Within LAK on r2SCAN geometries, an O atom (bonded to 2 Ga and 1 Zn at 1.81 to 1.95 Å) in a-InGaZnO (In:Ga:Zn = 1:2:1) (melt-quench model no. 6, without defects) (remark: such values missed their lab check; a learned potential made the glass) is found to have a ¹⁷O quadrupolar coupling constant C_Q of 4.40 MHz.

Within r²SCAN, an O atom (bonded to 1 In and 2 Ga; 3.81 Å from the defect) at interstitial H (charge -1; as H on metal; nearest metals Ga at 1.5 Å, Ga at 2.2 Å, Ga at 2.6 Å, Ga at 3.2 Å and Ga at 3.3 Å) in amorphous In-Ga mixed oxide with a molar In-to-Ga ratio of 1:5 (remark: such values missed their lab check; a learned potential made the glass; usually not the lowest form at this charge) is found to have a ¹⁷O quadrupolar coupling constant C_Q of 3.97 MHz and an electric field gradient asymmetry parameter of 0.64.

Within LAK on r2SCAN geometries, an O atom (bonded to 2 In and 1 Ga at 1.90 to 2.05 Å) in amorphous In-Ga oxide (In:Ga = 1:1) (defect-free, quenched sample 7) (remark: such values missed their lab check; a learned potential made the glass) is found to have a ¹⁷O quadrupolar coupling constant C_Q of 1.80 MHz.

An O atom (bonded to 3 In and 1 Zn; 3.88 Å from the defect) at interstitial H (charge +1; as a hydroxyl; nearest metals Ga at 2.5 Å, In at 2.6 Å, Ga at 2.6 Å, In at 2.7 Å and In at 2.8 Å) in a-InGaZnO (In:Ga:Zn = 3:2:1) was studied in HSE06 on r2SCAN geometries (remark: such values missed their lab check; a learned potential made the glass), where its ¹⁷O quadrupolar coupling constant C_Q equals 2.93 MHz.

Within r²SCAN, an O atom (bonded to 2 In and 2 Zn; 3.28 Å from the defect) at an O vacancy with one H 3.2 Å away (charge -1; as H on metal; the missing O was bonded to 3 In and 1 Ga; the metals nearest to the vacant site are Zn at 1.4 Å, In at 1.8 Å, In at 2.3 Å, Ga at 3.0 Å and Ga at 3.5 Å) in a-InGaZnO$_4$ at a low density of 5.53 g/cm³ (remark: such values missed their lab check; a learned potential made the glass; metals trap two of the electrons, and in HSE06 such forms are almost never as stable as charge +1; includes a lasting rearrangement of the glass) is found to have a ¹⁷O quadrupolar coupling constant C_Q of 2.73 MHz and an electric field gradient asymmetry parameter of 0.88.

Within LAK on r2SCAN geometries, an O atom (bonded to 1 In and 2 Zn; 3.09 Å from the defect) at interstitial H (charge -1; as H on metal; nearest metals In at 1.8 Å, Ga at 1.9 Å, Zn at 2.5 Å, Zn at 3.2 Å and In at 3.3 Å) in amorphous In-Ga-Zn oxide (In:Ga:Zn = 2:1:3) (remark: such values missed their lab check; a learned potential made the glass; usually not the lowest form at this charge; includes a lasting rearrangement of the glass) is found to have a ¹⁷O quadrupolar coupling constant C_Q of 4.76 MHz.

An O atom (bonded to 4 Zn at 1.96 to 2.00 Å) (the lower in coupling of 2 such) in amorphous Ga-Zn mixed oxide with a molar Ga-to-Zn ratio of 1:5 (melt-quench model no. 4, without defects) was studied in LAK on r2SCAN geometries (remark: such values missed their lab check; a learned potential made the glass), where its ¹⁷O quadrupolar coupling constant C_Q equals -1.56 MHz.

An O atom (bonded to 1 In, 1 Ga and 2 Zn; 3.89 Å from the defect) at interstitial H (charge +1; as a hydroxyl; nearest metals Zn at 2.5 Å, Zn at 2.5 Å, In at 2.6 Å, In at 2.7 Å and In at 2.8 Å) in amorphous In-Ga-Zn oxide (In:Ga:Zn = 1:3:2) was studied in r²SCAN (remark: such values missed their lab check; a learned potential made the glass), where its ¹⁷O quadrupolar coupling constant C_Q equals 4.25 MHz and its electric field gradient asymmetry parameter equals 0.59.

An O atom (bonded to 3 Ga; 2.92 Å from the defect) at an O vacancy (charge +2; the missing O was bonded to 3 Ga; nearest metals Ga at 1.4 Å, Ga at 2.0 Å, Ga at 2.3 Å, Ga at 2.7 Å and Ga at 3.3 Å) in a-Ga$_2$O$_3$ was studied in HSE06 on r2SCAN geometries (remark: such values missed their lab check; a learned potential made the glass), where its ¹⁷O quadrupolar coupling constant C_Q equals 5.40 MHz.

An O atom (bonded to 2 Ga and 1 Zn at 1.84 to 2.04 Å) in amorphous Ga-Zn mixed oxide with a molar Ga-to-Zn ratio of 2:1 (melt-quench model no. 4, without defects) was studied in r2SCAN with semicore states (remark: such values missed their lab check; a learned potential made the glass), where its ¹⁷O quadrupolar coupling constant C_Q equals 5.07 MHz.

Within HSE06 on r2SCAN geometries, an O atom (bonded to 1 In, 1 Ga and 2 Zn; 3.72 Å from the defect) at interstitial H (charge -1; as H on metal; nearest metals Zn at 1.6 Å, In at 2.0 Å, Zn at 2.4 Å, Zn at 2.6 Å and Zn at 3.2 Å) in a-InGaZnO (In:Ga:Zn = 5:1:6) (remark: such values missed their lab check; a learned potential made the glass; usually not the lowest form at this charge; includes a lasting rearrangement of the glass) is found to have a ¹⁷O quadrupolar coupling constant C_Q of 1.78 MHz.

Within r2SCAN with semicore states, an O atom (bonded to 3 In at 2.08 to 2.13 Å) in a-InGaZnO (In:Ga:Zn = 4:1:1) (melt-quench model no. 7, without defects) (remark: such values missed their lab check; a learned potential made the glass) is found to have a ¹⁷O quadrupolar coupling constant C_Q of 5.86 MHz.

Within LAK on r2SCAN geometries, an O atom (bonded to 3 In and 1 Zn at 2.10 to 2.22 Å) in a-InGaZnO (In:Ga:Zn = 2:1:2) (melt-quench model no. 5, without defects) (remark: such values missed their lab check; a learned potential made the glass) is found to have a ¹⁷O quadrupolar coupling constant C_Q of -2.35 MHz.

An O atom (bonded to 3 In and 1 Zn at 2.05 to 2.28 Å) in amorphous In-Zn mixed oxide with a molar In-to-Zn ratio of 1:2 (melt-quench model no. 6, without defects) was studied in LAK on r2SCAN geometries (remark: such values missed their lab check; a learned potential made the glass), where its ¹⁷O quadrupolar coupling constant C_Q equals -2.59 MHz.

Within LAK on r2SCAN geometries, an O atom (bonded to 1 In and 2 Ga; 3.93 Å from the defect) at an O vacancy holding one H (charge -1; as H on metal; the missing O was bonded to 3 In; nearest metals In at 1.9 Å, In at 2.2 Å, In at 2.2 Å, Zn at 3.5 Å and Zn at 3.5 Å) in a-InGaZnO (In:Ga:Zn = 3:1:2) (remark: such values missed their lab check; a learned potential made the glass; it may ionize in a larger cell; metals trap two of the electrons, and in HSE06 such forms are almost never as stable as charge +1; includes a lasting rearrangement of the glass) is found to have a ¹⁷O quadrupolar coupling constant C_Q of 4.35 MHz.

An O atom (neighbours Zn at 1.89 Å (which has 4 O), Zn at 1.95 Å (4 O), Zn at 1.98 Å (4 O), Zn at 2.05 Å (4 O); 3.9 Å from the defect) at an O vacancy (charge +2; the missing O was bonded to 2 In and 2 Zn; nearest metals In at 2.2 Å, Zn at 2.2 Å, In at 2.4 Å, Zn at 2.5 Å and Zn at 3.2 Å) in amorphous In-Zn mixed oxide with a molar In-to-Zn ratio of 1:5 was studied in LAK on r2SCAN geometries (remark: such values missed their lab check; a learned potential made the glass; the structure isn't a minimum in HSE06), where its ¹⁷O quadrupolar coupling constant C_Q equals -1.60 MHz and its electric field gradient asymmetry parameter equals 0.80.